Calculated properties

According to GGA-PBEsol, a free-standing 0.64 nm thick (10-10) film of Co (space group P63/mmc) (6 atomic layers, both faces Co-terminated and cut 0.71 Å above the next layer, 300 K, current along [1-210]) (remark: not checked against measurements) has a Sharvin conductance per width G<sub>Sh</sub>/W at a Fermi-level offset of -0.2 eV of 11.0 G₀/nm, a Sharvin conductance per width G<sub>Sh</sub>/W at a Fermi-level offset of -0.1 eV of 10.7 G₀/nm, a Sharvin conductance per width G<sub>Sh</sub>/W at a Fermi-level offset of +0.1 eV of 10.3 G₀/nm and a Sharvin conductance per width G<sub>Sh</sub>/W at a Fermi-level offset of +0.2 eV of 11.8 G₀/nm. According to RPBE on rescaled r2SCAN geometries, an unsupported (10-10) film with a thickness of 0.7 nm, made of elemental ruthenium (space group P6<sub>3</sub>/mmc) (6 atomic layers, both surfaces Ru-terminated and cleaved 0.78 Å above the next layer, T = 300 K, transport along [0001]) (remark: not checked against measurements; functionals differ widely on its moments) has a ballistic conductance per unit width of 12.2 G₀/nm, a ballistic conductance normalised to cross-sectional area of 1.33 ×10¹⁵ S/m², a ballistic conductance per unit area relative to bulk of 0.807, a bulk-normalized conductivity (CRTA, same τ as bulk) of 0.384 and a majority-spin fraction of the ballistic conductance of 50 %.